DFT results

crystal  space group  case  theory  remark  result
NaKC2  Pnma, orthorhombic  Cs at the K position (Cs_K), site fraction 1/8  PBEsol+D3(BJ)  doubtful: it includes the strain energy of another functional's geometry  substitution energy 0.27 eV
molybdenum(VI) dichloride dioxide  Cc, monoclinic  neutral Mo self-interstitial (Mo_i), 30-atom host supercell, chemical potentials taken from the elemental phases  DFT (LDA)  doubtful: it includes the strain energy of another functional's geometry  defect formation enthalpy ΔH_f 0.74 eV
GaAg2ScS4  I-4, tetragonal  neutral Sc vacancy (V_Sc), supercell size: 32 atoms  DFT-PBEsol  -  average displacement of first-nearest-neighbor atoms away from the defect site -0.160 Å; maximum host-atom displacement Δr_max 0.266 Å
SnF3  Fm-3m  (001) surface, 4.3 Å film  DFT (LDA)  -  electron affinity 5.06 eV
AsP  P2_1/m, monoclinic  sheet, 1 ML  MACE-MPA-0 (machine-learned potential)  doubtful: it includes the strain energy of another functional's geometry  E_form 0.07 eV atom⁻¹
AgCu2I4  P-42m  Zn substituting for Cu, 1 in 8  DFT-HSE06  -  DOS near E_F (about ±0.4 eV) 0.548 states/eV per atom
Nb3Zr2Hf2N7(100) surface  C2/m, monoclinic  film thickness 9.9 Å  DFT-r2SCAN  -  average nearest-neighbor distance 2.131 Å; geometric slab thickness excluding atomic radii 9.171 Å; shortest interatomic distance 2.078 Å
ZnNiBe6  R-3m, rhombohedral  Fe at the Be position (Fe_Be) (next to 10 Be, 1 Ni and 3 Zn), site fraction 1/24  DFT-HSE06  -  DOS near E_F (about ±0.4 eV) 0.185 states/eV per atom; spin polarisation of the electronic states near the Fermi level -1.88 %; cell spin magnetic moment 2.393 Bohr magnetons; max. atomic spin moment m_s 2.499 Bohr magnetons